Simulation summary

- Si dangling bond (backed by one Ge, one O and one Si) with P in place of the Si near the interface of HfO2/SiO2 on Si0.5Ge0.5(001) strained to Si, 0.4 Å deep in Si0.5Ge0.5 from interface 4, the bottom (001) face of Si0.5Ge0.5 in contact with SiO2: r2SCAN (remark: one site in one model; shallow levels aren't counted) sole stable charge state within the Si0.5Ge0.5 band gap 0.00 e
- interstitial O near the interface of SiO2 on Si0.5Ge0.5(001) strained to Si, 1.7 Å from interface 1 inside Si0.5Ge0.5, charge-dependent bonding: 2 Si at 0, 3 Si at -2: TASK (remark: one site in one model; shallow levels aren't counted) sole stable charge state within the Si0.5Ge0.5 band gap 0.00 e